| Compound | Space group | Theory | Result |
|---|---|---|---|
| AgFeCl<sub>6</sub> | P2<sub>1</sub>/m | r2SCAN+U+rVV10 | maximum local magnetic moment 3.89 Bohr magnetons; saturation magnetisation μ_0M_s 0.00 T; energetic preference for ferromagnetism over the lowest-lying alternative ordering -17 meV per magnetic atom |
| Ta<sub>3</sub>As<sub>2</sub>O<sub>10</sub>F | C2 | DFT-HSE06 | computed band gap E<sub>g</sub> 4.39 eV |
| NaMgAlF<sub>6</sub> | R3 | DFT-r2SCAN | formation energy per atom -3.68 eV atom⁻¹ |
| NaMg<sub>3</sub>CrO<sub>5</sub> | C2/m | r2SCAN+U | volume per atom 9.6 Å³/atom |